Compound & Case & Functional & Nearest-neighbour Cu–As distance, charge state 0 [Å] & Cu dopant offset from the lattice site at q = 0 [Å] & Nearest-neighbour Cu–As distance, charge state -1 [Å] & Cu dopant offset from the lattice site at q = -1 [Å] & Nearest-neighbour Cu–As distance, charge state -2 [Å] & Cu dopant offset from the lattice site at q = -2 [Å] \\
\hline
luzonite-type Ga$_3$AlAs$_4$ & Cu$_\text{Al}$, chemically ordered alloy & DD-RSH-CAM & 2.44 & 0.00 & 2.43 & 0.01 & 2.38 & 0.00 \\